* TaW (No. 221): GGA-PBEsol (remark: doubtful: it includes the strain energy of another functional's geometry) ΔE vs. Cmmm order -36.63 meV per atom
* VW (No. 141): GGA-PBE (remark: doubtful: it includes the strain energy of another functional's geometry) ΔE vs. Cmmm order 5.016 meV per atom